Calculated properties

Crystal, Symmetry, System, Theory, Computed bandgap [eV]
Hg2Zn3S5, Imm2, "(100) surface, 7.8 Å film", r2SCAN, 1.91